We ran r2SCAN+rVV10 on a (110)-oriented surface of RuTa (space group Cmmm, #65) (d_slab = 9.0 Å) and found that its density of states within about 0.2 eV of the Fermi level is 0.530 states/eV per atom.
When a (110)-oriented surface of Al4GaPt (space group I4_1/amd, #141) (d_slab = 10.5 Å) is calculated with TASK, the density of states within about 0.2 eV of the Fermi level is 0.309 states/eV per atom.
We ran PBEsol on a (101)-oriented surface of Sn4Pd (space group P4/nbm, #125) (d_slab = 8.5 Å) and found that its density of states within about 0.2 eV of the Fermi level is 0.383 states/eV per atom.
We ran optB88-vdW on a (010)-oriented surface of In2Cu3Pd4 (space group C2/m, #12) (d_slab = 4.0 Å) and found that its density of states within about 0.2 eV of the Fermi level is 0.517 states/eV per atom.
We ran r2SCAN+SOC on a (110)-oriented surface of GaCuPdIr (space group F-43m, #216) (d_slab = 4.2 Å) and found that its density of states within about 0.2 eV of the Fermi level is 0.735 states/eV per atom.
When ZnZr6Sb2 (space group P-62m, #189) is calculated with BEEF-vdW, the density of states within about 0.2 eV of the Fermi level is 0.644 states/eV per atom.
We ran PBEsol on the (110) surface of Ni2AgSi (space group P4/mmm) (3.9 Å film) and found that its density of states within about 0.2 eV of the Fermi level is 0.627 states/eV per atom.
We ran rev-vdW-DF2 on a film with its surfaces parallel to the (110) planes of RuY2Ca (≈10-Å-thick layer with the outermost Ca substituted by Sr, indices in the ordered crystal's lattice basis) and found that its density of states within about 0.2 eV of the Fermi level is 0.995 states/eV per atom.
When a (100)-oriented surface of Zr2Sc6O (space group C2/m, #12) (d_slab = 17.4 Å) is calculated with r²SCAN, the density of states within about 0.2 eV of the Fermi level is 1.132 states/eV per atom.
When a film with its surfaces parallel to the (110) planes of Pt4Ta3 (thickness of about 7 Å, with substitution of the outermost Ta by Nb) is calculated with HSE06, the density of states within about 0.2 eV of the Fermi level is 0.461 states/eV per atom.
When a (010)-oriented surface of BiPd2Ca2 (space group C2/c, #15) (d_slab = 11.3 Å) is calculated with r²SCAN, the density of states within about 0.2 eV of the Fermi level is 0.395 states/eV per atom.
We ran HSE06 on Ni2BaSi (space group R-3m, #166) and found that its density of states within about 0.2 eV of the Fermi level is 0.559 states/eV per atom and its mean Fermi velocity is 5.391 10⁵ m/s.
We ran r²SCAN on a film with its surfaces parallel to the (11-20) planes of Zr3O (thickness of about 11 Å, with substitution of the outermost Zr by Hf) and found that its density of states within about 0.2 eV of the Fermi level is 0.693 states/eV per atom.
When a (010)-oriented surface of CrRuO4 (space group Cmmm, #65) (d_slab = 9.6 Å) is calculated with optB86b-vdW (remark: doubtful), the density of states within about 0.2 eV of the Fermi level is 0.653 states/eV per atom, the spin polarisation near the Fermi level is 24.08 % and the largest spin moment on one atom is 2.148 μB.
When a (101)-oriented surface of Co4LaCaP4 (space group P4/mmm, #123) (d_slab = 3.5 Å) is calculated with vdW-DF-C09, the density of states within about 0.2 eV of the Fermi level is 0.886 states/eV per atom, the spin polarisation near the Fermi level is -25.78 % and the largest spin moment on one atom is 0.841 μB.
We ran HSE06 on a (100)-oriented surface of MoNb5Ti2 (space group I4/mmm, #139) (d_slab = 4.6 Å) and found that its density of states within about 0.2 eV of the Fermi level is 1.109 states/eV per atom.
We ran HISS+SOC on a (100)-oriented surface of Ga2Y2Mg (space group P4/mbm, #127) (d_slab = 3.7 Å) and found that its density of states within about 0.2 eV of the Fermi level is 0.894 states/eV per atom.
When a film with its surfaces parallel to the (110) planes of PdSc (thickness of about 9 Å, with substitution of the outermost Sc by Zr) is calculated with PBEsol, the density of states within about 0.2 eV of the Fermi level is 0.852 states/eV per atom.
When a film with its surfaces parallel to the (100) planes of Co2YBGe (≈7-Å-thick layer with the outermost Co substituted by Cu, indices in the ordered crystal's lattice basis) is calculated with HSE06, the density of states within about 0.2 eV of the Fermi level is 0.328 states/eV per atom.
We ran HSE06 on a (111)-oriented surface of Zn2Ni6C (space group Fm-3m, #225) (d_slab = 12.5 Å) and found that its density of states within about 0.2 eV of the Fermi level is 0.301 states/eV per atom.
When a (11-20)-oriented surface of Al4Cu3 (space group R-3m, #166) (d_slab = 5.6 Å) is calculated with r2SCAN+D3(BJ), the density of states within about 0.2 eV of the Fermi level is 0.378 states/eV per atom.
When the (110) surface of BaAg3Sb2 (space group C2/m) (13.2 Å film) is calculated with LDA, the density of states within about 0.2 eV of the Fermi level is 0.218 states/eV per atom.
We ran mBEEF on a (100)-oriented surface of GaZn2La3 (space group Cmmm, #65) (d_slab = 5.2 Å) and found that its density of states within about 0.2 eV of the Fermi level is 0.962 states/eV per atom.
We ran PBEsol on the (100) surface of TaMoSi (space group Pnma) (6.8 Å film) and found that its density of states within about 0.2 eV of the Fermi level is 0.688 states/eV per atom.